First-principles data

r2SCAN gives Mg$_{4}$PdSn$_{3}$ [P4/mmm] a R(450 nm) of 65 %, a R(550 nm) of 80 %, a R(633 nm) of 86 % and a R(650 nm) of 86 %.

r2SCAN predicts that Ir$_{2}$La$_{6}$NRh [R3] has a R(450 nm) of 43 %, a R(550 nm) of 46 %, a R(633 nm) of 41 % and a R(650 nm) of 41 %.